First-principles data

Q: What does WC give for the BaCa2Au2(110) surface in Cmc21, orthorhombic (8.3-Å-thick slab) (remark: doubtful)?
A: The density of states within about 0.2 eV of the Fermi energy is 0.807 states/eV per atom.

Task: estimate the PBEsol result for the SrTl3(111) surface in Pm-3m, cubic (14.1-Å-thick slab).
Answer: density of states within about 0.2 eV of the Fermi energy 0.606 states/eV per atom

Task: estimate the HISS result for the Nb6Cu7(10-11) surface in R-3m, rhombohedral (12.6-Å-thick slab).
Answer: density of states within about 0.2 eV of the Fermi energy 0.660 states/eV per atom

Task: estimate the LDA result for the (100) surface of MgSnP in P4/nmm (13.1 Å film) (remark: doubtful).
Answer: density of states within about 0.2 eV of the Fermi energy 0.277 states/eV per atom